With r²SCAN+U, we obtain for CsWP2O8 (C2/m) a m_h* (∥ a) of 14 m_e and a b-axis hole effective mass of 15 m_e.